Task: estimate the DFT-LDA result for CaLaAsSe in R3m, rhombohedral.
Answer: effective mass of electrons 0.33 m_e

Q: What does r²SCAN give for a freestanding sheet of HfPt3S8 in C2/m, monoclinic (thickness 1 layer)?
A: The effective mass of electrons is 0.32 m_e.

Q: What does HSE06+D3 give for a freestanding sheet of aluminum chloride in R-3, rhombohedral (thickness 1 layer) (remark: doubtful)?
A: The effective mass of electrons is 1.37 m_e.

Task: estimate the DFT-LDA result for a freestanding sheet of Sn2PtS6 in C2/m, monoclinic (2-layer slab).
Answer: effective mass of electrons 0.69 m_e

Task: estimate the r²SCAN result for HMnCl3 in P-1, triclinic (remark: not the ground state; doubtful).
Answer: effective mass of electrons 1.59 m_e

Task: estimate the HSE12s result for CdGeBr4 in C2/m, monoclinic.
Answer: effective mass of electrons 0.47 m_e

Q: What does HISS give for VMnAl2 in F-43m?
A: The effective mass of electrons is 0.67 m_e.

Task: estimate the GGA-PBEsol result for CaIn2Te3S in C2, monoclinic.
Answer: effective mass of electrons 0.28 m_e

Task: estimate the GGA-PBEsol result for SrSbVO5 in P-1, triclinic.
Answer: effective mass of electrons 2.29 m_e

Task: estimate the r²SCAN+D3(BJ) result for CdZn4SeTe4 in Imm2.
Answer: effective mass of electrons 0.11 m_e

Q: What does r²SCAN+D3(BJ) give for a sheet of Hf3TiS4Se4 in Cm (1 layer)?
A: The effective mass of electrons is 0.51 m_e.

Task: estimate the r²SCAN+D3(BJ) result for Cd2In2O5 in R3m, rhombohedral.
Answer: effective mass of electrons 0.14 m_e

Task: estimate the GGA-PBEsol result for Ba3Lu2O6 in I4/mmm, tetragonal.
Answer: effective mass of electrons 1.14 m_e

Q: What does vdW-DF-C09 give for GaAlSe3 in C2/m, monoclinic?
A: The effective mass of electrons is 0.18 m_e.

Task: estimate the r²SCAN+rVV10 result for a freestanding sheet of Th2S2SeH2 in R-3m, rhombohedral (3-layer slab).
Answer: effective mass of electrons 0.65 m_e

Task: estimate the r²SCAN+D3(BJ) result for a freestanding sheet of HfSnS4 in C2/c, monoclinic (2-layer slab).
Answer: effective mass of electrons 0.45 m_e

Q: What does rVV10 give for a sheet of ReTe2 in P-1 (2 layers)?
A: The effective mass of electrons is 0.87 m_e.

Task: estimate the TASK result for W2Se3Te in P2/m, monoclinic.
Answer: effective mass of electrons 0.53 m_e

Q: What does r²SCAN give for Cs3K2AgSb2 in R-3m, rhombohedral?
A: The effective mass of electrons is 0.21 m_e.

Task: estimate the GGA-PBEsol result for Ba4SeSTe2 in Pmm2, orthorhombic (remark: doubtful).
Answer: effective mass of electrons 0.39 m_e

Q: What does r²SCAN give for ZrSi2O6 in C2/c, monoclinic (remark: doubtful)?
A: The effective mass of electrons is 4.23 m_e.

Q: What does r²SCAN+rVV10 give for CoRh3Te4Br4 in R3m, rhombohedral (remark: doubtful: two programs disagree under rVV10)?
A: The effective mass of electrons is 0.60 m_e.

Task: estimate the r²SCAN result for a freestanding sheet of FeWO4Cl in P4/nmm, tetragonal (2-layer slab) (remark: not the ground state).
Answer: effective mass of electrons 1.31 m_e

Task: estimate the r²SCAN result for AlB7Sb8 in Imm2.
Answer: effective mass of electrons 0.22 m_e

Q: What does DFT-LDA give for Zn3SiGe2C3S3 in P31m, trigonal?
A: The effective mass of electrons is 0.35 m_e.

Q: What does GGA-PBEsol give for Cs3SbTe3 in R3m, rhombohedral?
A: The effective mass of electrons is 0.43 m_e.

Q: What does DFT-LDA give for ScIn2N3 in Immm, orthorhombic?
A: The effective mass of electrons is 0.14 m_e.

Q: What does GGA-PBEsol give for cadmium metastannate in R3c, rhombohedral?
A: The effective mass of electrons is 0.15 m_e.

Q: What does r²SCAN give for TaNbVO6 in Cm (remark: doubtful)?
A: The effective mass of electrons is 1.51 m_e.

Task: estimate the rev-vdW-DF2 result for WSSe in P-6m2.
Answer: effective mass of electrons 0.44 m_e

Q: What does GGA-PBEsol give for MgAg2SiS4 in I-42m, tetragonal?
A: The effective mass of electrons is 0.22 m_e.

Q: What does HSE give for MgCu2SiSe3Te in Cm?
A: The effective mass of electrons is 0.17 m_e.